{"formula": "non-crystalline Ga-Zn oxide of metal composition Ga:Zn = 1:2", "case": "Zn atom (neighbours O at 1.96, 2.06, 2.09 and 2.23 Å; nearest metal Zn at 2.72 Å; 5.21 Å from the defect) at an O vacancy holding one H (charge 0; as H on metal; the missing O was bonded to 2 Ga and 1 Zn; nearest metals Zn at 1.6 Å, Ga at 2.0 Å, Ga at 2.6 Å, Ga at 3.2 Å and Zn at 3.2 Å)", "xc": "r²SCAN", "remark": "a learned potential made the glass; it may ionize in a larger cell; this form is never the stable one in HSE06", "s-projected atomic spin population (PAW sphere) [electrons]": 0.031, "α minus β p-electron population in the atom's PAW sphere [electrons]": 0.037, "spin-up minus spin-down d occupation in the atom's PAW sphere [electrons]": 0.020}
{"formula": "InGaZnO4 quenched into the amorphous state at 270 K ps⁻¹", "case": "Ga atom (neighbours O at 1.89, 1.89 and 1.94 Å; nearest metal In at 2.99 Å; 1.88 Å from the defect) with the most spin in its sphere at an O vacancy holding one H (charge 0; as H on metal; the missing O was bonded to 2 In and 1 Ga; nearest metals Ga at 1.9 Å, In at 2.3 Å, Zn at 2.7 Å, In at 2.7 Å and In at 3.6 Å)", "xc": "LAK on r2SCAN geometries", "remark": "a learned potential made the glass; it may ionize in a larger cell; this form is never the stable one in HSE06", "s-projected atomic spin population (PAW sphere) [electrons]": 0.216, "α minus β p-electron population in the atom's PAW sphere [electrons]": 0.131, "spin-up minus spin-down d occupation in the atom's PAW sphere [electrons]": -0.008}